DFT results

Compound, Space group, Functional, Remark, Enthalpy of mixing ΔH_mix from the P3m1 end members IrSCl and IrOCl [meV per atom]
Ir₂SOCl₂, Pm, HSE06+D3, doubtful: the cell and its end members may not have kept one structure, 6.168